Fr3CsPt2H4 in Amm2 by DFT (r2SCAN) -> atomic volume 27.4 Å³ per atom